First-principles data

Crystal  Space group  Case  Theory  E_vac − EF [eV]
Tc2N  P6_3/mmc  (0001) surface plane  PBEsol  5.8
Hg2Sr5  C2/c  (100) surface plane  r2SCAN  2.5
LaMn2P2  I4/mmm  (001) surface  r2SCAN  2.4
Zn2BaGe2  I4/mmm  (114) surface plane  r2SCAN  3.5
Mo5Ta7  Cmmm  (201) surface plane  r2SCAN  4.7
Pd3Te2  Cmcm  (130) surface plane  r2SCAN  4.8
PdNi7Ge8  P-1  (10-1) surface plane, spin-unpolarized  r2SCAN  4.6
Nb4H3Se2S6  P6_3/mmc  (0001) surface plane  r2SCAN+rVV10  6.0
Ru3Co4  I4/mmm  (103) surface plane  r2SCAN  4.7
TiW7  R-3m  (10-17) surface  r2SCAN+rVV10  4.1
Au4Mn  I4/m  (110) surface plane  r2SCAN  4.9
Pd3Ni2  C2/c  (13-1) surface plane  r2SCAN  4.7
Th4CN3  I4/mmm  (105) surface plane  r2SCAN  2.3
V3Se  I-42m  (110) surface plane  r2SCAN  4.1
V2B  I4/mcm  (332) surface plane  r2SCAN  4.4
Ga2Y4O  I4/mmm  (001) surface plane  r2SCAN  3.0
ScFe3Si2  Pmmn  (001) surface  r2SCAN  3.2
Al5RuMn4  Pmmm  (110) surface plane  r2SCAN  4.7
Sc3AsTe3  P2_1/m  (001) surface plane  r2SCAN+rVV10  5.0
Mn5B6  Cmmm  (101) surface plane  r2SCAN  4.8
Ga6TiLi  P4/mmm  (113) surface plane  r2SCAN  4.2
GaPd2Pr  Pnma  (100) surface plane  r2SCAN  2.7
Sn4Ru  Ccce  (010) surface plane  PBEsol  3.8
Pt3Si  C2/m  (20-1) surface plane  r2SCAN  5.5